- Ag5/Al(111), lowest-lying isomer found, unreacted with the support: r2SCAN+rVV10 (remark: this method missed its lab check) Eb = [n E_adatom/slab − E_cluster/slab − (n − 1) E_slab]/n 0.36 eV, energy cost of splitting off one atom as an isolated adatom 0.57 eV, ΔE per atom relative to bulk metal 0.42 eV, Eb/n relative to isolated gas-phase atoms (positive = bound) 2.75 eV, splitting energy into 3-atom + 2-atom adsorbed clusters 0.67 eV
- Ti_3 cluster on the clean W-terminated WC(0001) surface, lowest-lying isomer found, unreacted with the support: RPBE (remark: the same calculation in r2SCAN+rVV10 missed its lab check) Eb = [n E_adatom/slab − E_cluster/slab − (n − 1) E_slab]/n 0.31 eV, energy cost of splitting off one atom as an isolated adatom 0.77 eV, ΔE per atom relative to bulk metal 0.22 eV, Eb/n relative to isolated gas-phase atoms (positive = bound) 4.59 eV